Simulation summary

Task: estimate the hybrid DFT (HSE06) result for a (1 1 0)-oriented double perovskite Ba2HoNbO6 surface (thickness t = 5.9 Å).
Answer: electron affinity 2.42 eV

Q: What does TASK give for a Cr dopant on a Cu site in cuprite (Cu2O) (sublattice concentration 1/16)?
A: The net spin moment of the cell is 5 μB and the largest spin moment on one atom is 4.147 μB.

Task: estimate the SevenNet-0 (machine-learned potential) result for O3SiZn ilmenite.
Answer: shear modulus (Hill average) 52.79 GPa, Young's modulus (Hill average) 144.3 GPa, elastic constant C11 388.4 GPa, elastic constant C12 159.6 GPa, elastic constant C13 81.60 GPa and elastic constant C33 259.1 GPa

Task: estimate the HSE12s result for the (001) surface of K2Ag2GeS4 (Fddd) (15.5 Å film) (remark: doubtful: it includes the strain energy of another functional's geometry).
Answer: surface energy 0.19 J/m²

Q: What does HSE03 give for orthorhombic As3Au5Ba2 (C222, #21)?
A: The density of states within about 0.4 eV of the Fermi level is 0.277 states/eV per atom.

Q: What does WC give for a neutral Sn vacancy (site 2 of 3) in trigonal ordered Sn0.1875Ge0.6875Si0.125 (P3m1, #156) (relative to the pure elements, supercell of 48 atoms) (remark: doubtful: it includes the strain energy of another functional's geometry)?
A: The formation energy is 1.45 eV.

Q: What does PET-OMAD-S (machine-learned potential) give for Ti3Au3Zn3Al2Ga (P-1)?
A: The formation energy is -0.40 eV per atom.

Q: What does DFT (LDA) give for a P dopant on a S site (site 3 of 5) in monoclinic Hf4NbS10 (C2/m, #12) (sublattice concentration 1/30) (remark: doubtful: it includes the strain energy of another functional's geometry)?
A: The substitution energy is 2.30 eV.

Q: What does SevenNet-0 (machine-learned potential) give for a neutral Ir vacancy in SrRu2IrGa4 (R-3m) (32-atom cell, from the pure elements)?
A: The formation energy is 0.74 eV.

Q: What does PET-MAD-S 1.6 (machine-learned potential) give for SrTaIr (P4/nmm) (remark: without LO-TO splitting)?
A: The highest zone-center phonon frequency is 202 cm⁻¹.

Q: What does DFT (PBEsol) give for Co3Cu (P4/mmm)?
A: The density of states within about 0.4 eV of the Fermi level is 1.099 states/eV per atom, the spin polarisation near the Fermi level is -64.65 % and the largest spin moment on one atom is 1.639 μB.

Q: What does HISS give for Ge substituting for Ga (6-fold site) in Ni6Ga8Al (R-3) (1 in 16)?
A: The density of states within about 0.4 eV of the Fermi level is 0.200 states/eV per atom.

Q: What does DFT (LDA) give for MnCoPtNi6 (Cm)?
A: The net magnetic moment is 0.91 μB per atom.

Q: What does vdW-DF2 give for monoclinic AsBi2P3Sb2 (Cm, #8)?
A: The calculated band gap is 0.00 eV.

Task: estimate the GW (G0W0 from r2SCAN) result for a Te dopant on a Se site (site 3 of 3) in monoclinic ordered SrS0.25Se0.75 (P2/c, #13) (sublattice concentration 1/12).
Answer: calculated widest gap near the Fermi level 3.456 eV and calculated gap between filled and empty levels 3.456 eV

Task: estimate the TM result for a neutral P antisite on the As site (site 4 of 5) in monoclinic Al7As7InP (Cm, #8) (relative to the pure elements, supercell of 32 atoms) (remark: doubtful: it includes the strain energy of another functional's geometry).
Answer: formation energy -0.15 eV

Q: What does rev-vdW-DF2 give for rhombohedral Sb2SnTe4 (R-3m, #166)?
A: The calculated gap between filled and empty levels is 0.124 eV.

Task: estimate the SevenNet-l3i5 (machine-learned potential) result for rhombohedral IrNi2Sc4 (R-3m, #166).
Answer: volume 18.4 Å³ per atom

Task: estimate the DFT (r2SCAN) result for tetragonal PdPt14Ru (P4/mmm, #123).
Answer: lattice constant a 5.546 Å and lattice constant c 7.875 Å

Q: What does SevenNet-l3i5 (machine-learned potential) give for triclinic O16PdSi7 (P1, #1) (intermediate pair) (remark: doubtful: the cells may differ in a second way, such as a distortion that only some of them made, so their differences needn't come from the stated change)?
A: The interaction energy of the pair (negative for attraction) is -0.166 eV.

Task: estimate the DFT (r2SCAN) result for orthorhombic ordered Sn0.375Si0.125Ge0.5 (Amm2, #38).
Answer: lattice constant a 4.231 Å, lattice constant b 8.464 Å and lattice constant c 12.03 Å

Q: What does HSE12s give for the (110) surface of Hf2Zr3C2N3 (I4/mmm) (4.6 Å film)?
A: The work function is 2.37 eV.

Q: What does DFT (r2SCAN) give for a neutral La vacancy in hexagonal ordered LaAs0.5Sb0.5 (P63/mmc, #194) (simulation box of 32 atoms)?
A: The density of states within about 0.4 eV of the Fermi level is 0.406 states/eV per atom.

Q: What does PET-MAD-S 1.6 (machine-learned potential) give for a Cd dopant on a Sb site (5-fold site) in orthorhombic BiRh4Sb3Sr2 (C222, #21) (sublattice concentration 1/9)?
A: The substitution energy is 1.17 eV.

Q: What does HISS give for a neutral Ga vacancy in Sc2GaAl2N5 (Imm2) (50-atom cell)?
A: The calculated gap between filled and empty levels is 0.871 eV, the net spin moment of the cell is 3 μB and the largest spin moment on one atom is 0.686 μB.

Q: What does DFT (r2SCAN) give for MgCdZnSeS2 (C2)?
A: The hole mass (harmonic mean over directions) is 0.498 m_e.

Task: estimate the DFT (r2SCAN) result for a (1 0 0)-oriented tetragonal Ir2NiO6 surface (P42/mnm, #136) (thickness t = 4.4 Å).
Answer: work function 6.29 eV

Q: What does optPBE-vdW give for a neutral S vacancy (site 1 of 3) in rhombohedral ordered ZnS0.375Se0.625 (R3m, #160) (relative to the pure elements, supercell of 48 atoms) (remark: doubtful: it includes the strain energy of another functional's geometry)?
A: The formation energy is 3.49 eV.

Q: What does hybrid DFT (HSE06) give for orthorhombic AlO4W (Cmmm, #65) (remark: doubtful: it includes the strain energy of another functional's geometry)?
A: The formation energy is -2.46 eV per atom.

Task: estimate the r2SCAN+SOC result for rhombohedral Hf2N8Ti5Zr (R3m, #160).
Answer: density of states within about 0.4 eV of the Fermi level 0.382 states/eV per atom

Task: estimate the DFT (PBEsol) result for a (1 1 0)-oriented tetragonal Al3Fe4Si surface (P4/mmm, #123) (thickness t = 9.9 Å).
Answer: work function 4.76 eV

Task: estimate the DFT (LDA) result for a (1 0 1)-oriented tetragonal Al4Ge2La2Ni surface (I4/mmm, #139) (thickness t = 16.6 Å).
Answer: density of states within about 0.2 eV of the Fermi level 0.471 states/eV per atom